When an In atom (bonded to 6 O; 3.88 Å from the defect) at an O vacancy (charge 0; the missing O was bonded to 3 In and 1 Ga; nearest metals In at 1.6 Å, In at 2.0 Å, Ga at 2.4 Å, In at 2.4 Å and In at 3.7 Å) in amorphous In-Ga-O with In:Ga = 1:1 is calculated with LAK on r2SCAN geometries (remark: such values missed their lab check, which had only other elements; a learned potential made the glass), the quadrupole coupling C_Q of ¹¹⁵In is -76 MHz. When an In atom (bonded to 6 O at 2.14 to 2.43 Å) in amorphous In-Ga oxide (In:Ga = 2:1) (defect-free, quenched sample 3) is calculated with r²SCAN (remark: such values missed their lab check, which had only other elements; a learned potential made the glass), the quadrupole coupling C_Q of ¹¹⁵In is 164 MHz and the field-gradient asymmetry η is 0.63. We ran HSE06 on r2SCAN geometries on an In atom (bonded to 5 O; 2.99 Å from the defect) at interstitial H (charge +1; as a hydroxyl; nearest metals Zn at 2.3 Å, In at 2.6 Å, In at 2.7 Å, In at 2.8 Å and In at 3.0 Å) in amorphous In-Zn-O with In:Zn = 2:1 (remark: such values missed their lab check, which had only other elements; a learned potential made the glass) and found that its quadrupole coupling C_Q of ¹¹⁵In is -165 MHz. When an In atom (bonded to 5 O; to 6 O without the defect; 2.44 Å from the defect) at an O vacancy holding one H (charge +1; as H on metal; the missing O was bonded to 3 In; nearest metals In at 2.1 Å, In at 2.3 Å, In at 2.4 Å, Zn at 3.1 Å and In at 3.8 Å) in amorphous In-Zn-O with In:Zn = 5:1 is calculated with r²SCAN (remark: such values missed their lab check, which had only other elements; a learned potential made the glass; the sign means little, as η is near 1), the quadrupole coupling C_Q of ¹¹⁵In is -226 MHz and the field-gradient asymmetry η is 0.96.